Simulation summary

At the r2SCAN level, trigonal barium antimonate (P-31m) shows a shear modulus (Hill average) of 43.77 GPa, a Young's modulus (Hill average) of 114.2 GPa, an elastic constant C11 of 217.6 GPa, an elastic constant C12 of 103.2 GPa, an elastic constant C13 of 51.99 GPa and an elastic constant C33 of 106.4 GPa.

At the r2SCAN level, triclinic InGaAsP (P1) shows a shear modulus (Hill average) of 28.93 GPa, a Young's modulus (Hill average) of 75.50 GPa, an energy of mixing from InGaP2 and InGaAs2 in the Cmmm structure of 3.717 meV/atom, a Poisson's ratio (Hill average) of 0.305, a Vickers hardness (empirical estimate) of 4.369 GPa and a longitudinal speed of sound in a polycrystal of 4.657 km/s.

At the MACE-MPA-0 (machine-learned potential) level, cubic Mn4CoCu7Al4 (P-43m) shows a shear modulus (Hill average) of 52.19 GPa, a Young's modulus (Hill average) of 137.2 GPa, a highest zone-centre vibration of the computed cell of 295.2 cm⁻¹, an energy of mixing from MnCo2Al and MnCu2Al in the Fm-3m structure of 5.555 meV/atom and a Poisson's ratio (Hill average) of 0.315.

According to SevenNet-0 (machine-learned potential), orthorhombic CsAuZnSe2 (Cmme) has a shear modulus (Hill average) of 5.20 GPa, a Young's modulus (Hill average) of 14.11 GPa and a Poisson's ratio (Hill average) of 0.357.

According to PET-OMat-S (machine-learned potential), orthorhombic Si5GeC4 (Imm2) has a shear modulus (Hill average) of 128.6 GPa, a Young's modulus (Hill average) of 305.6 GPa, a highest zone-centre vibration of the computed cell of 807.7 cm⁻¹, an energy of mixing from Ge3C2 and Si3C2 in the Imm2 structure of -56.71 meV/atom, a Poisson's ratio (Hill average) of 0.189 and a Vickers hardness (empirical estimate) of 19.41 GPa.

At the MACE-MPA-0+D3(BJ) (machine-learned potential) level, Ba2AuN (R-3m) shows a shear modulus (Hill average) of 17.72 GPa, a Young's modulus (Hill average) of 46.45 GPa, an elastic constant C11 of 60.79 GPa, an elastic constant C12 of 28.18 GPa, an elastic constant C13 of 29.53 GPa and an elastic constant C33 of 72.94 GPa.

According to PET-MAD-S 1.6 (machine-learned potential), HgGa2Se2 (C2/m) has a shear modulus (Hill average) of 12.03 GPa, a Young's modulus (Hill average) of 30.35 GPa, a Poisson's ratio (Hill average) of 0.261, a longitudinal speed of sound in a polycrystal of 2.477 km/s, a transverse speed of sound in a polycrystal of 1.408 km/s and an elastic Debye temperature of 154.9 K.

According to SevenNet-0 (machine-learned potential), rhombohedral AuCoS2 (R-3m) has a shear modulus (Hill average) of 19.65 GPa, a Young's modulus (Hill average) of 55.37 GPa, an elastic constant C11 of 113.4 GPa, an elastic constant C12 of 71.91 GPa, an elastic constant C13 of 94.19 GPa and an elastic constant C33 of 249.1 GPa.